Computed values

At the DFT-HSE06 level, a Ge atom (bonded to 1 O at 1.82 Å and 2 Ge at 2.44 to 2.47 Å; 2.0 Å from the defect's centre; 0.8 Å into the Ge from the interface) at interstitial H (charge -1; 1.0 Å into the amorphous GeO2 from the interface) in a stack of GeO2 on Ge(001) (remark: one small model of the interface; includes a wider rearrangement of the stack; atoms move off their sites; the H stays a proton, with its electrons on the stack's own atoms) shows an intrinsic-atomic-orbital (IAO) charge of Ge (ground state) of 0.26 e.
At the DFT-HSE06 level, a Ge atom (bonded to 2 Ge at 2.45 to 2.46 Å and 1 Si at 2.52 Å; 2.1 Å from the defect's centre; 6.3 Å into the Si0.5Ge0.5 from the interface) at a Ge vacancy (charge 0; 7.8 Å into the Si0.5Ge0.5 from the interface) in a stack of epi-Si0.5Ge0.5 on (001) Si with no strain relaxation (remark: one small model of the interface) shows an intrinsic-atomic-orbital (IAO) charge of Ge (ground state) of -0.04 e.
At the DFT-HSE06 level, a Ge atom (bonded to 1 F at 1.72 Å, 1 O at 1.85 Å and 2 Ge at 2.46 to 2.50 Å; bonded to the added F; 0.6 Å into the Ge from the interface) at a Ge dangling bond (backed by two Ge and one O) with added F (charge 0; 0.2 Å into the amorphous HfO2 from the interface) in a stack of HfO2-covered Ge(001) (remark: one small model of the interface) shows an intrinsic-atomic-orbital (IAO) charge of Ge (ground state) of 0.94 e.